ordered Mg₀.₂₅Cd₀.₅Zn₀.₂₅O in Cm by SCAN (remark: doubtful: it includes the strain energy of another functional's geometry) -> formation energy from the elements -1.72 eV/atom
C6 Si2 Ta1 W3 in P3m1 by MS-B86bl -> formation energy from the elements 0.39 eV/atom
ordered Mg₀.₂₅Cd₀.₂₅Hg₀.₅Se₀.₂₅Te₀.₇₅ in Cm by r²SCAN -> formation energy from the elements -0.52 eV/atom
Bi6 Ga7 P1 in I4̄m2 by r²SCAN -> formation energy from the elements -0.04 eV/atom
Al1 Hf1 O6 Sr2 in Fm3̄m by OFR2 -> formation energy from the elements -3.11 eV/atom
ordered Ga₀.₆₂₅In₀.₃₇₅As in P3m1 by r²SCAN+rVV10 -> formation energy from the elements -0.37 eV/atom
rubidium chloride in R3m by GGA-PBEsol -> formation energy from the elements -1.96 eV/atom [experiment: RbCl (Fm-3m): formation enthalpy -435.4 kJ/mol (298 K)]
Cu2 In3 in P3̄m1 by GGA-PBEsol -> formation energy from the elements 0.05 eV/atom
Li1 Rb1 S1 in F4̄3m by LDA -> formation energy from the elements -1.10 eV/atom
YLu2TaO7 in Cmcm by SevenNet-l3i5 (machine-learned potential) -> formation energy from the elements -3.45 eV/atom
B1 C1 Ta2 in P3̄m1 by r²SCAN -> formation energy from the elements -0.25 eV/atom
B1 Cs3 S3 in P6₃/m by HSE (remark: doubtful: it includes the strain energy of another functional's geometry) -> formation energy from the elements -1.12 eV/atom
barium hypomanganate in R3̄m by MS0 -> formation energy from the elements -2.58 eV/atom
Au1 In4 Ni1 in P4/mmm by LDA (remark: doubtful: it includes the strain energy of another functional's geometry) -> formation energy from the elements -0.23 eV/atom
Fe1 Pr1 Si1 in P4/nmm by GGA-PBEsol -> formation energy from the elements -0.65 eV/atom
Pd1 Sr1 Te1 in I4₁md by PET-OMAD-S (machine-learned potential) -> formation energy from the elements -1.12 eV/atom
ordered SrZn₀.₅Cd₀.₅OSe in Cm by LDA (remark: doubtful: it includes the strain energy of another functional's geometry) -> formation energy from the elements -1.81 eV/atom
As1 Ba1 Mn1 in P4/nmm by vdW-DF-C09 -> formation energy from the elements -0.54 eV/atom
Ag1 Rh1 S2 in R3̄m by LDA (remark: doubtful: it includes the strain energy of another functional's geometry) -> formation energy from the elements -0.43 eV/atom
Br1 La1 O2 Pb1 in I4mm by r²SCAN -> formation energy from the elements -2.52 eV/atom
Au3 Ca2 Si1 in R3̄m by LDA -> formation energy from the elements -0.67 eV/atom
Au2 Ga1 Sb1 in R3̄m by PET-OMAD-S (machine-learned potential) (remark: doubtful: it relaxed to a cell whose proportions differ from the given one's by over 8%) -> formation energy from the elements -0.07 eV/atom
Au3 Pt1 in P4/mmm by HSE -> formation energy from the elements 0.01 eV/atom
YGaAlAs3 in C2221 by GGA-PBEsol -> formation energy from the elements -0.46 eV/atom
SrZrO3 in Pnma by LDA (remark: doubtful: it includes the strain energy of another functional's geometry) -> formation energy from the elements -3.71 eV/atom [experiment: formation enthalpy -1778.2 kJ/mol, or -3.686 eV/atom (298 K)]
trichromium silicide in Fm3̄m by RPA@PBEsol (remark: doubtful: it includes the strain energy of another functional's geometry) -> formation energy from the elements -0.12 eV/atom [experiment: Cr3Si (Pm-3n): formation enthalpy -30 kcal/mol (298 K)]
ordered ZnSe₀.₄S₀.₄Te₀.₂ in Imm2 by LDA (remark: doubtful: it includes the strain energy of another functional's geometry) -> formation energy from the elements -0.67 eV/atom
ordered Fe₄CoSn₀.₅Si₀.₅ in I4/mmm by HSE -> formation energy from the elements -0.03 eV/atom
Cu1 Mg1 Sc1 Zn1 in F4̄3m by HSE (remark: doubtful: it includes the strain energy of another functional's geometry) -> formation energy from the elements -0.26 eV/atom
Ag1 Au3 Ni1 Sn1 in R3m by GGA-PBEsol -> formation energy from the elements 0.05 eV/atom
Hg1 In4 S1 Sb4 in R3m by WC (remark: doubtful: it includes the strain energy of another functional's geometry) -> formation energy from the elements -0.12 eV/atom
ordered NaCd₀.₅Zn₀.₅F₃ in Fm3̄m by PET-MAD-S 1.6 (machine-learned potential) -> formation energy from the elements -2.61 eV/atom